{"compound": "model 3 of an O vacancy near the interface of SiO2 on polar 4H-SiC faces", "system": "interface 2 between 4H-SiC (C face, (000-1)) and amorphous SiO2, 2.3 Å into the SiO2, 2 Si nearest neighbours", "method": "TASK", "remark": "one site in one model; the same calculation in HSE06 missed its lab check", "effective correlation energy U for defect charge q = +1 [eV]": -1.01}